{"formula": "orthorhombic Ca2SiO4 (010)/tetragonal ZrO2 (100) heterojunction", "xc": "r2SCAN+rVV10 with HSE06 band edges", "valence band offset ΔEv (positive if lower in the substrate) [eV]": -0.574, "conduction band offset ΔEc (positive if lower in the substrate) [eV]": -0.336}
{"formula": "Pt3Sn(111) on ZrO2(210) (polar orthorhombic hafnia structure)", "xc": "r2SCAN+rVV10 with HSE06 band edges", "Schottky barrier to the conduction band [eV]": 2.64}
{"formula": "fcc Cu (100)/orthorhombic Si2N2O (110) Schottky contact", "xc": "r2SCAN+rVV10 with HSE06 band edges", "remark": "this method failed a lab check: a barrier's change between two metals on one substrate", "Schottky barrier to the conduction band [eV]": 4.02, "Schottky barrier to the valence band [eV]": 2.63}
{"formula": "dinickel phosphide (Ni2P)", "sg": "P-62m", "xc": "DFT (r2SCAN)", "elastic shear modulus [GPa]": 42, "Young's modulus [GPa]": 119}
{"formula": "Fddd InOF(011) on R-3m BaSiF6(10-10)", "xc": "r2SCAN+rVV10 with HSE06 band edges", "valence band offset ΔEv (positive if lower in the substrate) [eV]": 2.46, "conduction band offset ΔEc (positive if lower in the substrate) [eV]": -4.71}
{"formula": "Mn4FeGa3", "sg": "P-31m", "case": "(10-11) surface", "xc": "DFT (r2SCAN)", "γ_surf [J/m²]": 1.64}
{"formula": "cuprite Cu2O (110) covered by cubic Ag3PO4 (110)", "xc": "r2SCAN+rVV10", "shortest interatomic distance across the interface [angstrom]": 1.82}
{"formula": "Im-3m Mo(110) on I41/amd HfSiO4(110)", "xc": "r2SCAN+rVV10 with HSE06 band edges", "remark": "this method failed a lab check: a barrier's change between two metals on one substrate", "Schottky barrier to the conduction band [eV]": 2.41, "Schottky barrier to the valence band [eV]": 4.88}
{"formula": "phosphorene/HfNI van der Waals heterostructure", "xc": "HSE06 with r2SCAN's spin-orbit shift", "computed band gap Eg of the bottom layer [eV]": 1.37, "computed band gap Eg of the top layer [eV]": 1.55}
{"formula": "anti-Ruddlesden-Popper Ca4P2O (001)/zircon-type HfSiO4 (110) heterojunction", "xc": "r2SCAN+rVV10 with HSE06 band edges", "valence band offset ΔEv (positive if lower in the substrate) [eV]": 4.40, "conduction band offset ΔEc (positive if lower in the substrate) [eV]": -0.858}
{"formula": "orthorhombic BiVO4 (010) covered by hexagonal NiAs (10-10)", "xc": "r2SCAN+rVV10", "shortest interatomic distance across the interface [angstrom]": 2.63, "interfacial dipole shift [eV]": -0.408}
{"formula": "monoclinic TiS3 (001)/cubic Ge (110) heterojunction, fit 2", "xc": "r2SCAN+rVV10 with HSE06 band edges", "valence band offset ΔEv (positive if lower in the substrate) [eV]": -0.521, "conduction band offset ΔEc (positive if lower in the substrate) [eV]": -0.106}